Simulation summary

Bi$_2$Sb$_2$Te$_3$ (R-3m) was studied in r²SCAN+rVV10, where its theoretical density equals 7.37 g/cm³, its ΔE vs. competing phases equals 14 meV per atom, its cohesive energy of the solid equals 2.78 eV per atom and its DOS at E$_F$ equals 0.02 per eV per atom. HgIn$_2$Te$_2$ (P2$_1$/m) was studied in Ziman's formula (on r²SCAN's electron-phonon coupling, with PBEsol's spin-orbit correction), where its temperature coefficient of the phonon-limited resistivity at 300 K (r2SCAN, with any spin-orbit correction) equals 0.338 % per K. the Al$_4$C$_3$LuN(01-12) surface (P3m1) was studied in r2SCAN, where its surface energy σ equals 1.8 J m-2. FeO$_6$PdPtTi (Cccm) was studied in r²SCAN+U, where its magnetic moment equals 0.0 μ_B/atom. Ag$_6$BiLi$_{11}$NaSb$_5$ (Pmm2) was studied in r2SCAN, where its formation energy per atom equals -0.5 eV per atom. the IrPS(100) surface (P2$_1$3) was studied in r²SCAN+rVV10, where its valence band maximum below the vacuum level equals 5.3 eV. CuS2 (Pa-3) was studied in PBEsol, where its G-modulus equals 41 GPa and its modulus of elasticity equals 107 GPa. Within an independent-particle absorption spectrum (r²SCAN, shifted to HSE06's gap), GaIrPtS$_2$Si (P2$_1$) (gap: HSE06, wavelength: 230, thickness: 500) is found to have a calculated absorption onset offset E$_{onset}$ − E$_g$ of 0.08 eV, an index of refraction at 230 nm of 2.80 and an optical birefringence at 230 nm of 0.775. GeK$_2$MgO$_4$ (Pca2$_1$) was studied in r2SCAN, where its formation energy per atom equals -2.2 eV per atom. Within HSE06, with r²SCAN's spin-orbit correction, stibnite-type BiSbSe$_3$ is found to have a calculated energy gap of the photodiode's absorbing layer of 1.00 eV. Within r²SCAN+rVV10, rhombohedral Sb is found to have a magnetic moment of 0.0 μ_B/atom. Within PBEsol, CHf$_2$Hg (P6$_3$/mmc) is found to have a formation energy per atom of -0.7 eV per atom. Within PBEsol, the NaTe$_4$V$_2$(20-1) surface (C2/m) is found to have a surface energy σ of 0.3 J m-2. LiNiPdSb (P4/nmm) was studied in PBEsol, where its bulk modulus equals 127 GPa. Al$_3$O$_{12}$V$_2$Y$_3$ (Ia-3d) was studied in r2SCAN (remark: the magnetic order is undecided), where its magnetic moment equals 0.2 μ_B/atom. CrSi$_4$W (P6$_4$22) was studied in r2SCAN, where its magnetic moment equals 0.0 μ_B/atom.